According to r2SCAN, an O atom (bonded to 1 In, 1 Ga and 2 Zn; 3.18 Å from the defect) at interstitial H (charge -1; as H on metal; nearest metals Ga at 1.5 Å, Ga at 2.7 Å, Ga at 2.8 Å, Ga at 3.2 Å and Zn at 3.3 Å) in InGaZnO₄ in a low-density amorphous state at 5.53 g/cm³ (remark: not checked against measurements; a learned potential made the glass; usually not the lowest form at this charge; includes a lasting rearrangement of the glass; without the cell's charged background, about 0.2 eV higher per unit of positive charge; with the core hole its sign may differ) has an initial-state O 1s core-level shift (CLS) from the mean O binding energy in the defect-free film of -0.03 eV and an initial-state oxygen 1s core-electron binding energy minus that of the same atom without the defect of 0.28 eV.
According to DD-RSH-CAM, the point defect Nᵢ in cristobalite-like germanium diselenide in I4̄2d, #122 (remark: this charge state isn't settled) has a nearest-neighbor N-Se distance (charge state +1) of 1.81 Å, a nearest-neighbor N-Se distance (charge state 0) of 1.79 Å, a nearest-neighbor N-Ge distance (charge state -1) of 1.86 Å, a nearest-neighbor N-Ge distance (charge state -2) of 1.85 Å and a nearest-neighbor N-Ge distance (charge state -3) of 1.84 Å.
At the rev-vdW-DF2 level, (CH₃)₂NNH₂(ads) → CH₃N(CH₂)NH₂(ads) + H(ads) on Ru(0001) at a NH precoverage of 9.8 nm⁻² (A = 1.02 nm²) (remark: the layer rearranges into a higher form than its reference, and a lower one may exist) shows a C–H distance in the transition state, breaking bond of 1.46 Å, an imaginary frequency of the transition state (magnitude, rigid slab) of 897 cm-1, a net Bader charge on the adsorbate in the activated complex of -0.13 e and a ΔZPE‡ (forward) of -0.15 eV.
According to r2SCAN, niobium trialuminide (NbAl₃) in I4/mmm, #139 (D022 lattice held at a constant hydrostatic pressure of 4 GPa and strained in tension along [001], other stresses relaxed, stress and strain counted from the state at pressure) has a minimum eigenvalue of the acoustic tensor at 15% tensile strain of 39.7 GPa.
At the HISS level, Ge on Ga's site next to a vacancy of Ga in wurtzite GaN in P63mc (net spin 1 μB at charge -1 and 0 μB at charge -2) (remark: such barriers missed their lab check, and real ones can be far lower) shows an E_b,n (classical, CC diagram, q = -1 before capture) of 0.32 eV, a Marcus barrier height for electron trapping at the defect with charge -1 of 0.36 eV and a nonradiative hole capture barrier in the Marcus approximation, charge state -2 before capture of 0.87 eV.
At the LAK ΔSCF on r2SCAN geometries level, an O atom (neighbours Ga at 1.87 Å (which has 5 O), Ga at 1.92 Å (4 O), Zn at 2.05 Å (5 O); 2.42 Å from the defect) at an O vacancy holding one H (charge -1; as H on metal; the missing O was bonded to 1 In, 2 Ga and 1 Zn; nearest metals Zn at 1.6 Å, Ga at 2.0 Å, Ga at 2.1 Å, In at 2.5 Å and Ga at 2.9 Å) in amorphous In-Ga-Zn oxide (In:Ga:Zn = 2:3:1) (remark: not checked against measurements; a learned potential made the glass; it may ionize in a larger cell; metals trap two of the electrons, and in HSE06 such forms are almost never as stable as charge +1; without the cell's charged background, about 0.2 eV higher per unit of positive charge) shows an O 1s core-level shift (CLS) from the mean O binding energy in the pristine film of -0.11 eV.
At the r2SCAN + transition-state theory with a kT/h prefactor level, a-La₂O₃/a-HfO₂ interface with a nearby oxygen vacancy (0.5 Å into the amorphous HfO2 from interface 1, total charge 0, reaction: the O vacancy + H2 → 2 H on its cations) (remark: one path at one site in one model; may include a change elsewhere in the stack; a lower spin state wasn't relaxed; not checked against measurements) shows a base-10 logarithm of the reverse rate constant (s⁻¹) including zero-point energy at 125 °C of -30.0 and a base-10 logarithm of the reverse rate constant (s⁻¹) including zero-point energy at 400 °C of -12.2.
At the ωB97M-V/C-PCM//B3LYP-D4 level, Si cluster model SiH(SiH₃)(OH)-H undergoing Si-H oxidation by peroxyacetic acid in water (3 additional explicit water molecules, 1 M etchant, stepwise oxidation) (remark: this method missed its lab check; in ωB97M-V/SMD it lies below a neighboring minimum, so is no barrier from that side) shows a Gibbs activation energy ΔG‡ of TS1 measured from the separate reactants (2 H transfers with formation of the Si-O bond, 25 °C) of 80.1 kJ mol⁻¹.
At the r2SCAN on r2SCAN+rVV10 geometries level, one Xe atom in amorphous SiBCN network in which 8% of the atoms are hydrogen (simulation cell Si₂₈B₂₄N₅₄C₈H₁₀) (at one cell's bottleneck, in a ring of 5 Si, 2 B, 2 C and 5 N atoms, centred 1.78 Å from the nearest atom of the undisturbed glass, closest contact Xe to B 2.46 Å) (remark: not checked against measurements; the glass is a bond-switching model) shows a permeation barrier (highest point on the lowest-barrier path through the glass, relative to the free gas) of 3.52 eV and a migration barrier from the lowest-energy site to the highest saddle point on the most favorable path through the glass of 3.70 eV.
According to DD-r2SCAN, Hᵢ–Si_{Ge} in alpha-germanium (lowest-energy configuration for each charge state) has a relaxation volume at charge -1, Fermi level at the top of the valence band of 0.6 Å^3, a relaxation volume (charge state -1, electron reservoir at the CBM) of -7.2 Å^3, a formation energy shift per percent of tensile biaxial (001) strain, q = -1, at E_F = E_V of -3 meV/%, a rate of change of the formation energy with uniaxial-stress tensile strain along [110], q = -1, Fermi energy at the valence band edge, lowest value over orientations of -7 meV/% and a formation energy change per unit tensile strain under [110] uniaxial stress, highest value over orientations, q = -1, E_F at the valence band maximum of 4 meV/%.
At the DD-r2SCAN level, Be on Al's site next to Ca on Al's site in wurtzite AlN in P63mc (in its lowest form at each charge) (remark: the pair may not be bound; not checked against measurements) shows a relaxation volume at charge -2, Fermi level at the top of the valence band of 9.0 Å^3, a relaxation volume (charge state -2, electron reservoir at the CBM) of -5.0 Å^3, a formation energy shift per percent of tensile biaxial (001) strain, q = -2, at E_F = E_V of -447 meV/% and a strain sensitivity of the charged-state formation energy at the VBM, q = -2, uniaxial tensile stress along [100], signed per unit tensile strain of -159 meV/%.
At the DD-PBE0 on HSE06 geometries level, the point defect In_{Hf} in hafnium oxide (HfO₂) in Pca2₁, #29 (charge 0, spin 1/2, about C1 symmetry, nucleus: Hf with 7 O at 2.09 to 2.24 Å, 3.54 Å from the atom with the most spin) (remark: a lower, rearranged state exists; the electron may be partly the host's own) shows a net spin within the atom's Voronoi cell of -0.004 electrons.